Calculated properties

Compound & Case & Functional & Remark & Adsorption energy for molecular (undissociated) adsorption, negative if favorable [eV] \\
\hline
amorphous Al2O3 with 7.2 OH per nm² & phenylphosphonic acid adsorbed, 1.11 nm² cell & ωB97M-V//r²SCAN+rVV10 & not checked against measurements; includes a surface proton's move; one patch of a glass that a learned potential made; the slab has a lower form & -2.46 \\
methylated a-SiO2 (SiOCH model) with 2.8 Si-CH3 and 1.4 OH per nm² & (tert-butyl)phosphine adsorbed, 1.45 nm² periodic slab model & rev-vdW-DF2//r²SCAN+rVV10 & not checked against measurements; one patch of a glass that a learned potential made; the slab may have a lower form & -0.62 \\